First-principles data

When a Ga dopant on an In site (site 3 of 5) in AlIn5N5As (space group No. 1) (1 out of 10) is calculated with r²SCAN, the substitution energy is 0.0 eV.

When Sn2Pb2S3Se (space group No. 166) is calculated with r²SCAN, the lattice constant a is 4.204 Å, the lattice constant c is 41.21 Å, the density is 6.532 g/cm³, the mean distance to the nearest neighbour is 2.954 Å and the shortest distance between two atoms is 2.920 Å.